Computed values

With r²SCAN+rVV10, we obtain for monoclinic BiO2Se (space group No. 7) a magnetic moment per atom of 0.00 μB per atom. With HSE06, we obtain for KMgCoFe3O8 (space group P3) a magnetic moment per atom of 1.43 μB per atom. Calculations on tetragonal Bi2CsNa2Y (space group No. 81) with r²SCAN yield a magnetic moment per atom of 0.00 μB per atom. Calculations on monoclinic IrMgRh2YZn (space group No. 8) with r²SCAN yield a magnetic moment per atom of 0.00 μB per atom. With r²SCAN+rVV10, we obtain for orthorhombic LaSbSiZn (space group No. 59) a magnetic moment per atom of 0.00 μB per atom. With r²SCAN, we obtain for tetragonal CoNb2Pd9 (space group No. 139) a magnetic moment per atom of 0.00 μB per atom. Calculations on monoclinic C3In5 (space group No. 3) with r²SCAN yield a magnetic moment per atom of 0.00 μB per atom. Calculations on orthorhombic Al3SbTb6 (space group No. 26) with r²SCAN (remark: 4f moments left out) yield a magnetic moment per atom of 0.00 μB per atom.